DFT results

compound & space group & functional & net spin moment [μ_B/atom] \\
\hline
Ba3Ag8 & P-6m2 & r²SCAN+rVV10 & 0.00 \\
InRh4Sc3 & Im-3m & DFT-r2SCAN & 0.00 \\
AlY2Te2Cl5 & C2/m & DFT-r2SCAN & 0.00 \\
Li2Na4GeSbS2 & Pm & vdW-DF3-opt2 & 0.00 \\
Nb4PbO6 & P4/mmm & DFT-r2SCAN & 0.00 \\
Au2BiBaTe2 & P-3m1 & optB86b-vdW & 0.00 \\
Sn3Ir4Ta4Sb & P-43m & DFT-r2SCAN & 0.00 \\
SnPbS2 & P2_1/m & r²SCAN+rVV10 & 0.00 \\
ordered Mg0.5Cd0.5In & P4/mmm & r²SCAN+rVV10 & 0.00 \\
CuSiO3 & Pnma & r²SCAN+U & 0.00 \\
Ta3Si2N6 & P6_3/mmc & DFT-r2SCAN & 0.00 \\
Ga2CaTe2S2 & R-3m & HSE06+D3 & 0.00 \\